DFT results

r²SCAN predicts that Co-doped Σ7 (321)[-111] symmetric tilt grain boundary in fcc Cu (1 solute atom per 0.96 nm²) (remark: not checked against measurements) has a free surface segregation energy E_seg (bulk Cu substitutional reference, most stable site on either fracture surface, exothermic negative) of -0.02 eV.